crystal  case  method  remark  quadrupole coupling constant C_Q of ¹¹⁵In [MHz]  η (EFG)
amorphous InGaZnO4 (cooled at 270 K/ps)  In atom (bonded to 6 O at 2.07 to 2.62 Å), defect-free, quenched sample 4  DFT-r2SCAN  such values missed their lab check, which had only other elements; a learned potential made the glass  292  0.40